{"formula": "single layer of SnS-type GeSe", "case": "at +4% strain along the zigzag axis with the other axis held, uniform polarization reversal at fixed lattice, at the transition state", "xc": "r²SCAN+rVV10", "remark": "not checked against measurements", "shortest Ge-Se distance (Ge with 5 neighbors) [Å]": 2.47, "longest Ge-Se distance (Ge with 5 neighbors) [Å]": 3.46}